Computed values

| crystal | symmetry | functional | remark | ΔE_mix vs. P4/mmm MoIr and P4/mmm MoRh [meV/atom] |
|---|---|---|---|---|
| Rh3IrMo4 | #139 | BLYP | doubtful: it includes the strain energy of another functional's geometry | -5.051 |